formula & case & theory & remark & mean harmonic wavenumber weighted by IR intensity [1/cm] & harmonic wavenumber after deuteration (H → D) [1/cm] \\
\hline
α-cristobalite SiO2(101) with 4.9 single silanols per nm² & band of the O-H stretch of weakly hydrogen-bonded OH bonded to Si (3 modes per cell) at the reacting site after the step O-SiMe3* + SiCl4 → O-SiCl3* + SiMe3Cl (earlier: SiMe3(NMe2) binds at O-H and loses NMe2 as HNMe2), 1.6 nm² cell & r2SCAN+rVV10 & such values missed their lab check in r2SCAN+rVV10; the product may have lower forms & 3760 & 2739 \\